When gaseous CoCp(PH3) (name: (cyclopentadienyl)(phosphine)cobalt) is calculated with ωB97M-V//ωB97X-D3(BJ), the Co-centred 3d character of the orbital holding the additional electron in the structurally relaxed anion is 62 %, the Co-centred 4s character of the orbital holding the additional electron in the structurally relaxed anion is 14 %, the C-centred 2p character of the orbital holding the additional electron in the structurally relaxed anion is 6 %, the H-centred 1s character of the orbital holding the additional electron in the structurally relaxed anion is 5 %, the P-centred 3p character of the orbital holding the additional electron in the structurally relaxed anion is 5 % and the share of the attached electron's orbital in the relaxed anion not accounted for by the isolated atoms' occupied shells is 8 %.

When the (0001) surface of β-Si<sub>3</sub>N<sub>4</sub> carrying 6.0 fluorine atoms and 6.0 NH groups per nm², following HF adsorption to a coverage of 5.3 nm⁻² (1.50 nm² cell) is calculated with r2SCAN+rVV10 (remark: a rebuilt layer, which a real surface needn't reach; from a provisional projection), the ICOHP(H-N), mean for added H bonded to 1 N is -8.59 eV and the mean ICOBI per H–N bond, added H with 1 N neighbours is 0.80.

We ran r2SCAN + spin-orbit coupling + Boltzmann transport with a constant mean free path on ScPt<sub>2</sub>Si (space group Cmcm, No. 63) (r2SCAN structure, axes a < c < b) (remark: the same calculation in r2SCAN missed its lab check; so anisotropic that a polycrystal's value can lie far from the mean) and found that its 1/(e·abs(mean R<sub>H</sub>)) at 295 K is 13.6 ×10²² cm⁻³ and its Hall mobility at 295 K normalized to a 1 nm mean free path is 0.199 cm² V⁻¹ s⁻¹.

When the intrinsic stacking fault (ISF) on (111) in random fcc Au<sub>0.917</sub>In<sub>0.083</sub> (without segregation) is calculated with RPBE on r2SCAN geometries (remark: the same calculation in r2SCAN missed its lab check), the stacking fault energy is -3.3 mJ/m².

When the etch step CF4(g) → CF3 (on 1 Si) + F (on 1 Si) (CF4 breaking its C-F bond) on clean Si(100) surface in the p(2×2) buckled-dimer reconstruction (1.18 nm² cell) is calculated with transition-state theory on HSE06-D3(BJ)//r2SCAN+rVV10 (remark: not checked against measurements; a lower path may exist), the log10 of the rate in s⁻¹ at which a free site reacts over the barrier with the gas at 1 Torr, 25 °C is -20.0, the log10 of the rate in s⁻¹ at which a free site reacts over the barrier with the gas at 1 Torr, 250 °C is -10.1, the log10 of the rate in s⁻¹ at which a free site reacts over the barrier with the gas at 1 Torr, 600 °C is -4.6, the log10 of the rate coefficient in s⁻¹ for crossing the activation barrier from the adsorbed state, 25 °C is -12.2 and the log10 of the rate coefficient in s⁻¹ for crossing the activation barrier from the adsorbed state, 250 °C is -1.7.

We ran DFT-PBEsol on the Sr<sub>4</sub>Ti<sub>3</sub>O<sub>10</sub> member of the Ruddlesden-Popper homologous series ((001) film at +2% biaxial strain, space group Aea2, the ideal Ruddlesden-Popper cell's axes a ≤ b) (remark: the same calculation in r2SCAN+rVV10 missed its lab check; the cell is polar, so this may be a frozen ferroelectric's response; r2SCAN+rVV10 missed a lab check of how strain shifts anatase's soft mode) and found that its soft-mode frequency ω<sub>s</sub> in the a direction is 124 1/cm, its frequency of the soft mode polarized along b is 124 1/cm, its soft phonon frequency for polarization along c is 173 1/cm, its relative weight of the soft mode in the phonon part of the permittivity (E ∥ a) is 0.30, its b-axis soft-mode contribution normalized to the b-axis ionic dielectric constant is 0.30 and its relative weight of the soft mode in the phonon part of the permittivity (E ∥ c) is 0.27.

We ran scalar-relativistic MP2 on an isolated system of one neutral hydrogen atom and one neutral cobalt atom (lowest electronic state found, relative to the separate atoms) (remark: not checked against measurements; less sure, as one determinant describes the pair poorly) and found that its interaction potential at an internuclear distance of 1.1 Å is -0.259 eV.

We ran ωB97M-V//ωB97X-D3(BJ) on the gas-phase ion-pair formation e⁻ + WClBr3 → WBr3⁺ + Cl⁻ + e⁻ (remark: not checked against measurements; a ground state's spin is unsure) and found that its 0 K thermochemical limit for the reaction is 8.36 eV.

We ran LAK ΔSCF on r2SCAN geometries on an O atom (neighbours Ga at 1.95 Å (which has 4 O), In at 2.22 Å (5 O), In at 2.25 Å (6 O), In at 2.47 Å (5 O); 3.87 Å from the defect) at interstitial H (charge -1; as H on metal; nearest metals Ga at 1.5 Å, Ga at 1.9 Å, Ga at 3.1 Å, Ga at 3.6 Å and In at 3.8 Å) in amorphous phase of In-Ga-Zn-O with 2:3:1 cation stoichiometry (remark: not checked against measurements; a learned potential made the glass; usually not the lowest form at this charge; includes a lasting rearrangement of the glass; without the cell's charged background, about 0.2 eV higher per unit of positive charge) and found that its O 1s core-level binding energy shift relative to the O average in the defect-free film is -0.25 eV.

We ran ωB97M-V/C-PCM//B3LYP-D4 on the aqueous cleavage of the Si-Si bond of SiH(OH)-SiH2 in the ring SiH(OH)(SiH2)4 (a cluster model of amorphous silicon) by OH⁻ (3 further explicit waters, etchant at 1 mol/L, direct path with no adduct) (remark: this method missed its lab check; the change with temperature is unreliable; a lower path may exist) and found that its log₁₀(k<sub>TST</sub>/s⁻¹) per bond (80 °C, [etchant] = 1 M) is 1.6.

When the bound vacancy–fluorine pair in Rh (space group Fm-3m, No. 225) (F next to 9 Rh) is calculated with DFT-r2SCAN (remark: not checked against measurements), the ZPE-uncorrected E<sub>bind</sub>(F_i–vacancy) with attraction taken as positive is 3.26 eV and the ZPE-corrected binding energy of interstitial fluorine to the vacancy (positive for attraction) is 3.32 eV.

We ran r2SCAN + dilute-defect thermodynamics with r2SCAN vibrations on an aluminum vacancy (VAl) in ZrAl (space group Cmcm, No. 63) (remark: this method missed its lab check on diffusion in compounds; uses lower magnetic states in which it wasn't relaxed) and found that its log10 of the equilibrium defect concentration per lattice site at 400 °C in the stoichiometric crystal is -15.4, its base-10 logarithm of the equilibrium number of defects per lattice site at 400 °C in off-stoichiometric material with 0.2 at.% excess aluminum is -19.0 and its base-10 logarithm of the equilibrium number of defects per lattice site at 400 °C in off-stoichiometric material with 0.2 at.% excess zirconium is -11.7.